Task: estimate the DFT-HSE06 result for an O vacancy near the interface of GeO2 on Ge(111) (0.6 Å into the amorphous GeO2 from interface 1, at a site bonded to 2 Ge) (remark: one site in one model; not converged with the cell's size; this method missed its lab check).
Answer: effective Hubbard correlation energy U of the defect at charge +1 -0.93 eV

Task: estimate the TASK result for V_In close to the interface of HfO2 and In-terminated InAs(001) (3.5 Å into the InAs from interface 2, the lower cation-terminated (001) face of InAs against HfO2, at a site bonded to 4 As) (remark: one site in one model; the defect moves or rebonds away from this site; not converged with the cell's size; the same calculation in HSE06 missed its lab check).
Answer: effective Hubbard correlation energy U of the defect at charge 0 -1.14 eV

Task: estimate the DFT-HSE06 result for near-interface H interstitial in the o-Hf0.5Zr0.5O2(100)/a-Al2O3 stack (2.1 Å deep in the amorphous Al2O3 measured from interface #2, number of bonds: 1 to O for charge +1 e, 1 to Al for charge -1 e) (remark: one site in one model; this method missed its lab check).
Answer: effective Hubbard correlation energy U of the defect at charge 0 -3.58 eV

Task: estimate the DFT-HSE06 result for O_i near the a-HfO2/a-InGa3Zn2O8 interface (on the amorphous InGa3Zn2O8 side of interface 1 at 0.3 Å, 1 O + 2 Zn neighbours in the +1 state and 2 Hf + 2 Zn in the -2 state) (remark: one site in one model; includes a wider rearrangement of the stack; not converged with the cell's size; this method missed its lab check).
Answer: effective Hubbard correlation energy U of the defect at charge 0 0.57 eV

Q: What does DFT-r2SCAN give for O_i near the a-ZrO2/a-Al2O3 interface (depth 2.7 Å in a-Al2O3 from interface 1, q = +2: 1 Al and 1 O neighbours, q = -2: 2 Al and 1 Zr neighbours) (remark: one site in one model; not converged with the cell's size; its depth differs with its charge; the same calculation in HSE06 missed its lab check)?
A: The effective Hubbard correlation energy U of the defect at charge 0 is 0.15 eV and the effective Hubbard correlation energy U of the defect at charge -1 is 0.49 eV.

Task: estimate the TASK result for O_i near the a-HfO2/a-In2O3 interface (at a depth of 6.8 Å in amorphous In2O3 from interface 1, bonded to 1 In + 2 O for q = +2 and to 4 In for q = -2) (remark: one site in one model; the defect moves or rebonds away from this site; its depth differs with its charge; the same calculation in HSE06 missed its lab check).
Answer: effective Hubbard correlation energy U of the defect at charge +1 -0.60 eV

Task: estimate the HISS result for Ga substituting for Si near the Si3N4/GaN interfaces on both polar faces (5.0 Å into the amorphous Si3N4 from interface 2, the N face, (000-1), of GaN against Si3N4, at a site bonded to 4 N) (remark: one site in one model; involves a charge at which the stack's own anions bond to each other; the same calculation in HSE06 missed its lab check).
Answer: effective Hubbard correlation energy U of the defect at charge 0 0.29 eV

Task: estimate the DFT-HSE06 result for V_Si near the interface of HfO2/SiO2 on Si(110) (4-fold Si-coordinated site in Si, 6.5 Å away from interface 1, where the upper Si(110) face meets SiO2) (remark: one site in one model; a nearby site is lower; a lower state of another sort isn't counted; a broken-symmetry spin state; this method missed its lab check).
Answer: effective Hubbard correlation energy U of the defect at charge +1 0.36 eV, effective Hubbard correlation energy U of the defect at charge 0 0.56 eV and effective Hubbard correlation energy U of the defect at charge -1 0.23 eV

Q: What does HISS give for O_i near the a-Al2O3/a-SiO2 interface (at a depth of 2.7 Å in amorphous Al2O3 from interface 1, bonded to 1 Al + 1 Si for q = 0 and to 3 Al for q = -2) (remark: one site in one model; includes a wider rearrangement of the stack; the defect moves or rebonds away from this site; not converged with the cell's size; its depth differs with its charge; the same calculation in HSE06 missed its lab check)?
A: The effective Hubbard correlation energy U of the defect at charge -1 is -1.64 eV.

Q: What does DFT-HSE06 give for a vacant O site near the interface of orthorhombic-phase HfO2(100) on amorphous Al2O3 (interface 1, depth 1.3 Å into a-Al2O3, 3 aluminum neighbors) (remark: one site in one model; includes a wider rearrangement of the stack; not converged with the cell's size; a lower structure may be missing; this method missed its lab check)?
A: The effective Hubbard correlation energy U of the defect at charge +1 is -1.22 eV.

Q: What does DFT-r2SCAN give for an N vacancy near the interface of SiO2 deposited on the polar faces of Al0.25Ga0.75N (5.9 Å into the Al0.25Ga0.75N from interface 2 (N-face (000-1) Al0.25Ga0.75N against SiO2), site bonded to 2 Al + 2 Ga) (remark: one site in one model; not converged with the cell's size; an unsure charge correction; the same calculation in HSE06 missed its lab check)?
A: The effective Hubbard correlation energy U of the defect at charge +2 is -0.02 eV and the effective Hubbard correlation energy U of the defect at charge +1 is 2.10 eV.

Task: estimate the DFT-HSE06 result for O_i near the a-Al2O3/a-InGa3Zn2O8 interface (0.8 Å from interface 1 on the a-InGa3Zn2O8 side, q = +1: 1 O + 1 Zn neighbours, q = -2: 1 Al + 1 Ga + 1 Zn neighbours) (remark: one site in one model; includes a wider rearrangement of the stack; the defect moves or rebonds away from this site; its depth differs with its charge; this method missed its lab check).
Answer: effective Hubbard correlation energy U of the defect at charge 0 1.03 eV

Q: What does DFT-HSE06 give for Sb on Si's site near the interface of SiO2 on Si0.75Ge0.25(001) strained to Si (interface 1, depth 1.7 Å into a-SiO2, 4 oxygen neighbors) (remark: one site in one model; includes a wider rearrangement of the stack; this method missed its lab check)?
A: The effective Hubbard correlation energy U of the defect at charge 0 is 0.62 eV.

Q: What does HISS give for an O vacancy near the interface of SiO2 on Si3N4 (model 2) (interface 1, depth 3.2 Å into a-SiO2, 2 silicon neighbors) (remark: one site in one model; the same calculation in HSE06 missed its lab check)?
A: The effective Hubbard correlation energy U of the defect at charge +1 is -1.51 eV and the effective Hubbard correlation energy U of the defect at charge 0 is 4.83 eV.

Task: estimate the DD-PBE0 result for a molecule of O2 occupying an interstice in an amorphous oxide of In and Ga in the atomic ratio 1:5 (averaged over void-adjacent sites) (remark: a learned potential made the glass; not checked against measurements, and a related check on crystals missed).
Answer: effective U parameter (correlation energy) 0.39 eV

Task: estimate the HISS result for near-interface H interstitial in the o-HfO2(100)/a-SiO2 stack (4.0 Å inside o-HfO2 from interface #2, 1 O neighbours at charge +1, 3 Hf neighbours at charge -2) (remark: one site in one model; the H stays a proton, with its electrons on the stack's own atoms; its depth differs with its charge; the same calculation in HSE06 missed its lab check).
Answer: effective Hubbard correlation energy U of the defect at charge -1 4.08 eV

Q: What does DFT-r2SCAN give for C_Si near the nitrided SiO2/4H-SiC(11-20) interface (0.9 Å into the 4H-SiC from interface 1, at a site bonded to 1 C + 2 N + 1 O) (remark: one site in one model; the same calculation in HSE06 missed its lab check)?
A: The effective Hubbard correlation energy U of the defect at charge 0 is 3.05 eV and the effective Hubbard correlation energy U of the defect at charge -1 is 0.53 eV.

Q: What does TASK give for N on O's site near the interface of SiO2 on Si(001) (interface 2, depth 0.5 Å into a-SiO2, 2 silicon neighbors) (remark: one site in one model; includes a wider rearrangement of the stack; the same calculation in HSE06 missed its lab check)?
A: The effective Hubbard correlation energy U of the defect at charge 0 is 1.69 eV.

Task: estimate the r²SCAN+rVV10 result for an interstitial O atom close to the interface of amorphous Al2O3 with single-layer MoS2 (depth 2.1 Å in a-Al2O3 from interface 1, q = +2: 1 Al and 1 O neighbours, q = -2: 2 Al and 1 H neighbours) (remark: one site in one model; the defect moves or rebonds away from this site; the same calculation in HSE06 missed its lab check).
Answer: effective Hubbard correlation energy U of the defect at charge -1 -0.68 eV

Q: What does DFT-HSE06 give for interstitial O near the interface of Al2O3 on Ge(001) (1.5 Å into the Ge from interface 2, the lower (001) face of Ge against Al2O3, bonded to 2 Ge at charge 0, bonded to 1 Al + 2 Ge at charge -2) (remark: one site in one model; not converged with the cell's size; this method missed its lab check)?
A: The effective Hubbard correlation energy U of the defect at charge -1 is -0.68 eV.

Q: What does DD-PBE0 give for N on O's site in amorphous In-Zn oxide (In:Zn = 1:5) (at an O site originally bonded to Zn at 2.08 Å, Zn at 2.08 Å, In at 2.20 Å, In at 2.31 Å) (remark: a learned potential made the glass; not checked against measurements, and a related check on crystals missed; a single hole may be bound too weakly; one site in one model; includes a lasting rearrangement of the glass)?
A: The effective U parameter (correlation energy) is -0.48 eV.

Task: estimate the DD-PBE0 result for oxygen interstitial defect in a-In-Zn-O, In/Zn = 5/1 (at a site where it rests at charge 0 as a peroxide ion, with O bonded to In at 2.31 Å, In at 2.36 Å, In at 2.42 Å, and O bonded to Zn at 2.06 Å, In at 2.20 Å, In at 2.39 Å) (remark: a learned potential made the glass; not checked against measurements, and a related check on crystals missed; a single hole may be bound too weakly; one site in one model; a lower form of another sort isn't counted).
Answer: effective U parameter (correlation energy) -1.13 eV

Q: What does TASK give for a Ga vacancy near the interface of HfO2 on GaAs(110) (3.3 Å into the GaAs from interface 2, the lower (110) face of GaAs against HfO2, at a site bonded to 4 As) (remark: one site in one model; the defect moves or rebonds away from this site; a broken-symmetry spin state; the same calculation in HSE06 missed its lab check)?
A: The effective Hubbard correlation energy U of the defect at charge 0 is -0.54 eV.

Task: estimate the HSE06 (relaxed in HSE06) result for a molecule of O2 occupying an interstice in an amorphous oxide of In and Zn in the atomic ratio 1:3 (averaged over void-adjacent sites) (remark: a learned potential made the glass; not checked against measurements, and a related check on crystals missed).
Answer: effective U parameter (correlation energy) 0.47 eV

Q: What does TASK give for a Ga vacancy near the SiO2/GaN interface, polar faces (3.3-Å depth in GaN relative to interface 1, (0001) (Ga-polar) GaN face adjoining SiO2, bonded to 4 N atoms) (remark: one site in one model; the defect moves or rebonds away from this site; a broken-symmetry spin state; the same calculation in HSE06 missed its lab check)?
A: The effective Hubbard correlation energy U of the defect at charge +2 is -0.71 eV and the effective Hubbard correlation energy U of the defect at charge +1 is -0.18 eV.

Q: What does DFT-HSE06 give for interstitial O near the interface of Al2SiO5 on GaN(0001) (5.4 Å into the GaN from interface 2, the N face, (000-1), of GaN against Al2SiO5, bonded to 4 Ga at charge +2, bonded to 3 Ga at charge -2) (remark: one site in one model; includes a wider rearrangement of the stack; the defect moves or rebonds away from this site; this method missed its lab check)?
A: The effective Hubbard correlation energy U of the defect at charge +1 is 0.10 eV and the effective Hubbard correlation energy U of the defect at charge 0 is 2.01 eV.

Task: estimate the TASK result for a Ga vacancy near the HfO2/GaN(0001) interface (3.5-Å depth in GaN relative to interface 1, (0001) (Ga-polar) GaN face adjoining HfO2, bonded to 4 N atoms) (remark: one site in one model; a broken-symmetry spin state; the same calculation in HSE06 missed its lab check).
Answer: effective Hubbard correlation energy U of the defect at charge -1 0.59 eV

Q: What does HISS give for O_i near the a-Al2O3/a-In3GaZn2O8 interface (position 2.3 Å into a-Al2O3 from interface 1, 2 O nearest neighbours at charge +2, 1 Al + 1 In + 1 Zn nearest neighbours at charge -2) (remark: one site in one model; the defect moves or rebonds away from this site; its depth differs with its charge; the same calculation in HSE06 missed its lab check)?
A: The effective Hubbard correlation energy U of the defect at charge 0 is 0.74 eV and the effective Hubbard correlation energy U of the defect at charge -1 is 0.21 eV.

Task: estimate the HISS result for interstitial O near the interface of Hf0.5Zr0.5O2/SiO2 on Si(001) (0.6 Å into the Si from interface 1, the upper (001) face of Si against SiO2, bonded to 2 Si at charge 0, bonded to 2 Si at charge -2) (remark: one site in one model; its rebonding leaves an atom further out short of a bond; the defect moves or rebonds away from this site; not converged with the cell's size; its depth differs with its charge; the same calculation in HSE06 missed its lab check).
Answer: effective Hubbard correlation energy U of the defect at charge -1 -1.08 eV

Task: estimate the DFT-HSE06 result for a single arsenic vacancy near the interface of fully strained In0.5Ga0.5P on (001)-oriented GaAs (7.7 Å deep in GaAs, measured from interface 1, 4-fold coordinated by Ga) (remark: one site in one model; the defect moves or rebonds away from this site; not converged with the cell's size; this method missed its lab check).
Answer: effective Hubbard correlation energy U of the defect at charge -1 0.56 eV and effective Hubbard correlation energy U of the defect at charge -2 -0.46 eV

Q: What does DFT-r2SCAN give for interstitial oxygen in amorphous In2O3 (where, in charge state 0, a peroxide bond joins an O with 2.15 and 2.40 Å bonds to In and an O with 2.20, 2.23 and 2.26 Å bonds to In) (remark: a learned potential made the glass; not checked against measurements, and a related check on crystals missed; a single hole may be bound too weakly; one site in one model; a lower form of another sort isn't counted; the holes would rather be in the valence band)?
A: The effective U parameter (correlation energy) is -0.96 eV.

Q: What does TASK give for interstitial O near the interface of amorphous HfO2 on amorphous In3GaZn2O8 (5.4 Å into the amorphous In3GaZn2O8 from interface 2, bonded to 2 O at charge +2, bonded to 2 In + 1 Zn at charge -2) (remark: one site in one model; includes a wider rearrangement of the stack; the defect moves or rebonds away from this site; not converged with the cell's size; its depth differs with its charge; the same calculation in HSE06 missed its lab check)?
A: The effective Hubbard correlation energy U of the defect at charge 0 is 0.69 eV and the effective Hubbard correlation energy U of the defect at charge -1 is 0.06 eV.